DFT results

| compound | space group | case | method | remark | result |
|---|---|---|---|---|---|
| TlSe-type InGaSe2 | I4/mcm | (100) surface, 12.1 Å film | HSE06 | - | computed E_gap 0.0 eV |
| NbV2Mo | P4/mmm | - | PET-OMAD-S (machine-learned potential) | - | Voigt–Reuss–Hill shear modulus 33.36 GPa; Hill Young's modulus EH 94.24 GPa; elastic stiffness c11 273.6 GPa; elastic stiffness c12 143.1 GPa; elastic stiffness c13 129.8 GPa; elastic stiffness c33 263.5 GPa |
| manganese(II) fluorosulfate | P-3, #147 | sheet, N = 2 layers | LDA+U | - | magnetic moment 0.5 μB per atom |
| PtV11 | Immm, #71 | (001) slab, film thickness 18.7 Å | r2SCAN+SOC | - | computed E_gap 0.0 eV |
| Mo2WSe3Te3 | Cm, #8 | sheet, N = 2 layers | MS0 | doubtful | valence band maximum below the vacuum level 4.7 eV |
| TlCaTeI | - | sheet | r2SCAN | - | unit-cell parameter a 4.528 Å; geometric thickness (center to center of the outermost atoms) 5.461 Å |
| Al3Co8B | P422, #89 | - | PBEsol | - | formation enthalpy 0.0 eV/atom |
| Cu2SnS2Se | Cm | - | r2SCAN | - | unit-cell parameter a 6.729 Å; lattice parameter b 11.64 Å; cell parameter along the c axis 6.450 Å |
| Mg4Te3S | Cm, #8 | - | HSE06 | - | formation enthalpy -1.1 eV/atom |
| scandium monoselenide | P-6m2, #187 | (11-20) slab, film thickness 12.6 Å | r2SCAN | - | ⟨dNN⟩ 2.691 Å; film thickness measured between the outermost atomic centers 11.32 Å; shortest interatomic distance 2.620 Å |
| Zn2HgCd3S6 | P3m1, #156 | phosphorus at the sulfur position (site 5 of 6), on 1 of 18 sublattice sites | r2SCAN | - | substitutional energy 2.2 eV |
| Y5LaAs6 | C2/m, #12 | neutral native arsenic interstitial, 36 atoms per supercell, pure elements as reference | r2SCAN | - | E_form 3.2 eV |
| CuAg4 | P4/nmm, #129 | (100) slab, film thickness 7.1 Å | PBEsol | - | surface energy σ 1.3 J/m2 |
| Al2Ga3P5 | Imm2, #44 | (010) slab, film thickness 9.6 Å | TPSS | - | valence band maximum below the vacuum level 5.6 eV |
| SnZnY2 | P21/m, #11 | (010) slab, film thickness 4.2 Å | PBEsol | - | near-Fermi-level density of states (DOS, window half-width ≈ 0.2 eV) 1.345 states/eV per atom |
| SnPtS2Se2 | C2/m | sheet, 1 layer | HSE06+D3 | doubtful | electron affinity χ 4.4 eV |